DFT results

Crystal; System; Method; Remark; ¹⁷⁷Hf isotropic hyperfine parameter a_iso [MHz]; Dipolar ¹⁷⁷Hf hyperfine coupling constant T (A∥ = a_iso + 2T) [MHz]
baddeleyite-type HfO₂; La at the Hf position adjacent to C at the O position, charge 0, spin 1/2, on the O site with 4 Hf at a mean 2.20 Å, about C1 symmetry, nucleus: Hf with 6 O at 2.00 to 2.35 Å and 1 C at 2.13 Å, 2.13 Å from the atom with the most spin; DD-PBE0 on HSE06 geometries; the isotropic part lacks core polarization; -15.0; 1.05